{"compound": "Mo3Co3Al2", "space_group": "R32", "method": "HSE", "volume [Å³ per atom]": 13.0}
{"compound": "LaRhTl4Si2", "space_group": "P4/mmm", "method": "PET-MAD-S 1.6 (machine-learned potential)", "remark": "doubtful: it relaxed to a cell whose proportions differ from the given one's by over 8%", "formation energy [eV per atom]": -0.12}
{"compound": "Fe7Pt", "space_group": "Cmmm", "system": "-2% biaxial strain in the (010) plane", "method": "GGA-PBEsol", "lattice constant a [Å]": 2.795, "lattice constant b [Å]": 4.199, "lattice constant c [Å]": 15.58, "density [g/cm³]": 10.64, "mean distance to the nearest neighbour [Å]": 2.363, "shortest distance from Fe to its first shell of neighbours [Å]": 2.339}
{"compound": "WV2MoSe8", "space_group": "Cm", "system": "-2.4% biaxial strain in (100), no Poisson relaxation", "method": "r2SCAN+D3(BJ)", "mean distance to the nearest neighbour [Å]": 2.460, "shortest distance from V to its first shell of neighbours [Å]": 2.403, "longest distance from V to its first shell of neighbours [Å]": 2.472}
{"compound": "GeSn11", "space_group": "P31m", "system": "+4.5% shear strain between [0001] and [1-100]", "method": "OFR2", "density of states within about 0.4 eV of the Fermi level [states/eV per atom]": 0.080}
{"compound": "Ni3Al", "space_group": "I4/mmm", "method": "EAM (force field)", "elastic constant C44 [GPa]": 65.11, "Poisson's ratio (Hill average)": 0.331, "longitudinal speed of sound in a polycrystal [km/s]": 4.943, "transverse speed of sound in a polycrystal [km/s]": 2.486, "elastic Debye temperature [K]": 361.4, "expt.": "Ni3Al (Pm-3m): Debye temperature 391 K (calorimetric, specific heat); Ni3Al (γ', Pm-3m): Poisson's ratio 0.308 (polycrystalline average)"}
{"compound": "SrAlBr6", "space_group": "Fm-3m", "method": "MACE-MPA-0 (machine-learned potential)", "shear modulus (Hill average) [GPa]": 5.81, "Young's modulus (Hill average) [GPa]": 15.73, "elastic constant C11 [GPa]": 36.49, "elastic constant C12 [GPa]": 8.87, "elastic constant C44 [GPa]": 2.96, "Poisson's ratio (Hill average)": 0.355}
{"compound": "D019 Fe3Ga", "system": "-1% axial strain in the [0001] direction", "method": "TASK", "net magnetic moment [μB per atom]": 1.89}
{"compound": "BaTa2S6", "space_group": "C2/m", "method": "HSE", "volume [Å³ per atom]": 27.0}
{"compound": "In2AlP3", "space_group": "I4/mmm", "system": "fixed In2AlAs3 cell", "method": "HSE", "calculated band gap [eV]": 0.00}
{"compound": "Co4NiAg3", "space_group": "R-3m", "method": "PET-OMat-S (machine-learned potential)", "remark": "without LO-TO splitting", "highest zone-center phonon frequency [cm⁻¹]": 280}
{"compound": "RuCo3Ge3Si", "space_group": "R3", "method": "optB86b-vdW", "net magnetic moment [μB per atom]": 0.11}